DFT results

[GGA-PBEsol] CdZn2SeTe2 (space group P2, No. 3), +2.4% [010] uniaxial strain: E_strain = 2.725 meV atom⁻¹, axial stress under uniaxial loading (tensile positive) = 1.480 GPa
[DFT-LDA] ordered InTe0.25Se0.5S0.25 (space group Cm, No. 8), -4.5% isotropic strain within the (100) plane: E_strain = 32.63 meV atom⁻¹, mean in-plane normal stress in the tension-positive convention = -4.321 GPa
[GGA-PBEsol] In2AlP2As (space group I-4m2, No. 119), +1.6% isotropic strain within the (001) plane: E_strain = 3.499 meV atom⁻¹, mean in-plane normal stress in the tension-positive convention = 1.424 GPa
[OFR2] Ga3BP4 (space group P-4m2, No. 115), +2.25% (001) biaxial strain, out-of-plane dimension fixed: E_strain = 10.80 meV atom⁻¹, mean in-plane normal stress in the tension-positive convention = 4.356 GPa
[rev-vdW-DF2] ordered Ge0.5Si0.5C (space group P-6m2, No. 187), -1% [11-20] uniaxial strain: E_strain = 2.040 meV atom⁻¹, axial stress under uniaxial loading (tensile positive) = -4.258 GPa
[PET-OMAD-S (machine-learned potential)] Ir4NiSi2 (space group R-3m, No. 166), +4.5% (0001) biaxial strain, out-of-plane dimension fixed: E_strain = 90.08 meV atom⁻¹, mean in-plane normal stress in the tension-positive convention = 21.22 GPa
[GGA-PBEsol] ordered In0.8Ga0.2P0.6As0.4 (space group R3m, No. 160), uniaxial ε_[11-20] = +3%, ε⊥ = 0: E_strain = 7.415 meV atom⁻¹, axial stress under uniaxial loading (tensile positive) = 3.047 GPa
[r²SCAN] wurtzite ZnO (space group P63mc, No. 186), strained +4.5% in shear between [1-100] and [11-20]: E_strain = 3.030 meV atom⁻¹, shear stress component = 1.832 GPa
[PET-MAD-S 1.6 (machine-learned potential)] Al4N3P (space group P-43m, No. 215), +0.75% isotropic strain within the (001) plane: E_strain = 1.169 meV atom⁻¹, mean in-plane normal stress in the tension-positive convention = 1.929 GPa
[TM] chalcopyrite-type CuPN2, +0.8% [001] uniaxial strain: E_strain = 0.333 meV atom⁻¹, axial stress under uniaxial loading (tensile positive) = 1.628 GPa
[r²SCAN] Bi2O2Te (space group I4/mmm), +1.6% biaxial strain in the (110) plane, other dimensions held: E_strain = 5.686 meV atom⁻¹, mean in-plane normal stress in the tension-positive convention = 2.675 GPa
[MACE-MPA-0 (machine-learned potential)] full-Heusler ZrRu2Sn, -1% isotropic strain within the (001) plane: E_strain = 2.944 meV atom⁻¹, mean in-plane normal stress in the tension-positive convention = -2.778 GPa